When an O atom (bonded to 2 Ga and 1 Zn; 3.74 Å from the defect) at interstitial H (charge +1; as a hydroxyl; nearest metals Zn at 2.3 Å, Ga at 2.4 Å, Zn at 2.8 Å, In at 3.0 Å and Ga at 3.1 Å) in amorphous InGaZnO4 is calculated with HSE06 on r²SCAN geometries (remark: such values missed their lab check; a learned potential made the glass; the structure isn't a minimum in HSE06; includes a lasting rearrangement of the glass), the ¹⁷O C_Q is 4.74 MHz.